Computed values

formula & case & method & remark & ⟨d⟩ of the stretching bonds [Å] \\
\hline
SiO$_{2}$(101) (α-cristobalite, 4.9 single silanols/nm²) & band of the Si-O stretch of O bonded to Si and Y (the higher in wavenumber of 2 such; one mode per cell) at the reacting site before the step Y-O-H* + HfCl4 → Y-O-HfCl3* + HCl (earlier: YCp3 binds at O-H and loses Cp as CpH, then H2O replaces the grafted group's Cp with OH, releasing CpH (twice)), cell area 1.6 nm² & PBEsol & one OH had gained or lost an atom beforehand, which the equation doesn't show & 1.595 \\